Calculated properties

- 2H-AlN, lithium at the aluminum position paired with the hydrogen interstitial (Li_Al–H_i), charge 0, spin 1/2, about Cs symmetry, nucleus: Al with 4 N at 1.87 to 1.89 Å, 1.89 Å from the atom with the most spin, mean of 2 alike: HSE (remark: the isotropic part lacks core polarization) isotropic component of the aluminum-27 hyperfine interaction -28.0 MHz, axial part b of the aluminum-27 hyperfine interaction (A∥ = A_iso + 2b) 1.05 MHz